Computed values

## Mo(110) surface with a 1/2 ML (2×1) oxygen overlayer in threefold sites, surface Mo atom (bonded to O and 10 Mo, and to Cl of the adsorbate; 1.1 Å below the adsorbate-free surface's top heavy atom; one of 2 alike) beside reacted Si(nPr)Cl3 (split into C3H7Cl2Si (on O) and Cl (on Mo)), coverage 0.89 per nm²
r2SCAN ΔSCF on r2SCAN+rVV10 geometries results
remark: its lab check passed, but had no case like this; other products may be lower
molybdenum 3d5/2 electron binding energy below the Fermi level after calibration against a single experimental peak: 228.10 eV
Mo 3d5/2 core-level shift with respect to the substrate line: 0.21 eV
Mo 3d5/2 core-level shift excluding final-state screening, relative to the same line of the substrate: 0.36 eV
Mo 3d5/2 core-level shift from the substrate line (final-state part only): -0.15 eV